Calculated properties

- MgTiRh₄Zn₂ in P4/mmm: vdW-DF2 density of electronic states g(E) within roughly 0.4 eV on either side of the Fermi level 0.418 states/eV per atom
- Ti₈Sn in I4/mmm: BEEF-vdW density of electronic states g(E) within roughly 0.4 eV on either side of the Fermi level 1.349 states/eV per atom